r2SCAN gives a Ti dopant on a Ta site in IrTa3 (space group #223) (1/24 substitution) an a-axis lattice constant of 5.139 angstrom, a mean distance between the dopant and its 14 nearest neighbours of 2.977 angstrom and a change in cell volume per atom of -0.367 %.

r2SCAN+SOC gives La3Sb (space group #221) a DOS within ~0.4 eV of E_F of 1.127 states/eV per atom.